Computed values

## (Ca, Hf) co-doped layered hexagonal AlN with 16.7% Ca and 16.7% Hf on the cation sites, layers held flat, clamped to the wurtzite phase's (0001) plane at +1% biaxial strain, one quasi-random Al32Ca8Hf8N48 cell
LDA results
remark: not checked against measurements
total energy relative to the wurtzite-structure film: 210.2 meV per formula unit

## layered hexagonal (held flat) Al0.75Sc0.25N with O on 6.25% of the anion sites and compensating vacancies on 2.08% of the cation sites, clamped to the wurtzite phase's (0001) plane at -3% biaxial strain, one quasi-random Al35Sc12N45O3 cell
LDA results
remark: not checked against measurements
total energy relative to the wurtzite-structure film: 469.6 meV per formula unit

## (Mg, Si) co-doped layered hexagonal GaN with 16.7% Mg and 16.7% Si on the cation sites, layers held flat, clamped to the wurtzite phase's (0001) plane at 0% biaxial strain, one quasi-random Ga32Mg8Si8N48 cell
LDA results
remark: not checked against measurements
total energy relative to the wurtzite-structure film: 517.2 meV per formula unit

## layered hexagonal (held flat) GaN with In on 8.33% of the cation sites, clamped to the wurtzite phase's (0001) plane at -2% biaxial strain, one quasi-random Ga44In4N48 cell
r²SCAN results
remark: not checked against measurements
total energy relative to the wurtzite-structure film: 642.6 meV per formula unit